Calculated properties

Within r2SCAN, a neutral Zn vacancy ($\mathrm{V_{Zn}}$) (8-fold site) in Ca$_2$Ga$_4$SnZn$_3$ (space group #115) (30 atoms/cell) is found to have a DOS within ~0.4 eV of E$_F$ of 0.252 states/eV per atom. Within PBEsol, Ca-site K ($\mathrm{K_{Ca}}$) in Ba$_2$CaO$_6$Ta (space group #12) (substituted fraction x = 1/4) is found to have a DOS within ~0.4 eV of E$_F$ of 0.963 states/eV per atom. Within r2SCAN+rVV10, GeS$_7$Ta$_4$ (space group #8) (close dopant pair) is found to have a DOS within ~0.4 eV of E$_F$ of 0.524 states/eV per atom and a pair binding energy (negative = bound) of -1.710 eV. Ag$_6$SbSn (space group #123) was studied in TPSS, where its DOS within ~0.4 eV of E$_F$ equals 0.289 states/eV per atom.